[HSE] CaCuSeF (space group P4/nmm): optical permittivity ε_opt = 5.19, refractive index n = 2.28, Δn = 0.320, reflectance R (hν < E_g) = 0.152, electronic dipole polarizability = 9.09 Å³ per formula unit
[r²SCAN and r²SCAN+rVV10] La4SeS5 (space group Immm): optical permittivity ε_opt = 5.94, lattice contribution to the permittivity ε_latt = 11.8, refractive index n = 2.44, Δn = 0.006, reflectance R (hν < E_g) = 0.175, electronic dipole polarizability = 42.7 Å³ per formula unit